DFT results

Compound; Symmetry; Case; measured; Theory; Remark; Energy of formation [eV per atom]
MgSiN2; P3m1; -; -; SevenNet-0+D3(BJ) (machine-learned potential); -; -1.03
Na6ZnSe3S; P6_3mc; -; -; LDA; doubtful: it includes the strain energy of another functional's geometry; -1.04
MoSSe; Cm; sheet, 1 layer; -; LDA; doubtful: it includes the strain energy of another functional's geometry; -0.86
Li4Ta3NbO12; R3; -; -; SevenNet-l3i5+D3(BJ) (machine-learned potential); -; -2.69
LiMg2Ag3; P-3m1; -; -; r²SCAN; -; -0.20
Mg4SiGe3N8; P1; -; -; PBEsol; doubtful: it includes the strain energy of another functional's geometry; -0.85
HfTaNbC3; I4mm; -; -; PW91; doubtful: it includes the strain energy of another functional's geometry; -0.78
Ba3Zr2TiO9; P-3m1; -; -; PBE; -; -3.25
Sb2Se3 (antimony triselenide); Pnma; 2D form, layer count 1; -; PET-MAD-S 1.6+D3(BJ) (machine-learned potential); -; -0.18
Nb3Co8Al; C2/m; -; -; RPBE; doubtful: it includes the strain energy of another functional's geometry; -0.20
Ti3NiSi4; Pmc2_1; -; -; PBE; -; -0.58
YAlO3 (yttrium orthoaluminate); R-3c; -; YAlO3 (perovskite, Pnma): formation enthalpy -1813.4 kJ/mol (298 K); BLYP; -; -3.59